Computed values

Formula & Space group & Functional & Result \\
\hline
Cu2BeSiS4 & I-42m & DFT-r2SCAN & refractive index for light polarized perpendicular to the c axis 2.519; refractive index for polarisation parallel to the c-axis 2.671 \\
GeSi3 & P-4m2 & DFT-r2SCAN & refractive index for light polarized perpendicular to the c axis 3.516; refractive index for polarisation parallel to the c-axis 3.516 \\
SrMg$_{2}$Al$_{2}$N$_{4}$ & Cm, No. 8 & DFT-r2SCAN & n (E ∥ b) 2.162; refractive index for light polarized at θ = 31° from z and φ = 180° from x 2.208; refractive index for light polarized at θ = 59° from z and φ = 0° from x 2.226 \\
SrAl$_{2}$SiO$_{3}$N$_{2}$ & P2$_{1}$2$_{1}$2$_{1}$, No. 19 & DFT-r2SCAN & n (E ∥ a) 1.832; n (E ∥ b) 1.814; refractive index for polarisation parallel to the c-axis 1.802 \\